Compound	Space group	Case	Method	Remark	Site energy ΔE in a hexagonal (h) stacking environment, 0.9 Å from the centre of the planar defect towards the cation-terminated face [eV]	Site energy E_site in cubic (ABC) stacking at a distance of 1.6 Å from the central plane of the fault in the anion-face direction [eV]	E_seg (cubic stacking, 3.5 Å from the fault midplane toward the cation face) [eV]	Site energy E_site in cubic (ABC) stacking at a distance of 4.1 Å from the central plane of the fault in the anion-face direction [eV]	Site energy E_site in hexagonal (ABA) stacking at a distance of 14.2 Å from the central plane of the fault in the anion-face direction [eV]
silicon carbide	P6_3mc, hexagonal	As_C at the (4,4) quadruple Shockley stacking fault (4SSF) on (0001), 4H polytype, Zhdanov numbers counted towards the Si face, charge +1, relative to its cubic site in the bulk on the polar fault's lower-energy side	r2SCAN (VASP)	not checked against measurements; uncertain by about 0.01 eV from the potential step across the fault	0.129	0.170	0.131	0.106	0.000